Computed values

Calculations on the (211) facet of cubic RuTcV2 in No. 225 with r2SCAN yield a surface energy of 3.05 J/m^2.
Calculations on a dilute Au solute in orthorhombic V2B3 in No. 63 with r2SCAN yield a solution energy of Au relative to its pure element of 3.46 eV, a gold solution energy E_sol at saturation of 3.46 eV and an Au solute misfit volume ΔV of 5.9 Å³.